[PBEsol] NbFr2SeCl5 (#107), -1.5% strain applied along the [001] axis: volume = 31.6 Å³/atom
[mBEEF] InPt2Sc (#225): volume = 17.3 Å³/atom